Task: estimate the rev-vdW-DF2 result for KSn$_{2}$AsF$_{2}$ (P-6m2, No. 187) (at 2 GPa).
Answer: volume per atom 22 Å³/atom

Task: estimate the MACE-MPA-0 (machine-learned potential) result for ReTcB$_{4}$ (C2/m, No. 12) ((001) biaxial strain, ε = +0.75%).
Answer: volume per atom 9 Å³/atom